Calculations on intermetallic SrAu3 [R-3m, rhombohedral] with HSE yield a volume of 25 Å³ per atom.
With r2SCAN+rVV10, we obtain for Hf5PbSe8 (hafnium lead selenide) [C2/m, monoclinic] (-2% isotropic strain within the (100) plane) a volume of 23 Å³ per atom.
Calculations on NaLiH2S2 [Pm, monoclinic] with r²SCAN yield a volume of 17 Å³ per atom.
With PET-OMat-S (machine-learned potential), we obtain for Cr2AuN [Pmmn] (remark: not the ground state) a volume of 12 Å³ per atom.